Cu (copper), sheared by +5.4% between the [001] and [110] axes / DFT (r2SCAN) / density of states N(E) averaged over approximately E_F ± 0.2 eV: 0.285 states/eV per atom / average Fermi velocity: 11.41 10⁵ m/s / free-carrier plasma energy averaged over all directions: 9.303 eV / ρ_0λ averaged over transport directions: 6.537 10⁻¹⁶ Ω m² / τ_shear: 5.025 GPa [measured: unstrained Cu (Fm-3m): plasma energy = 8.76 eV (Drude fit to optical data)]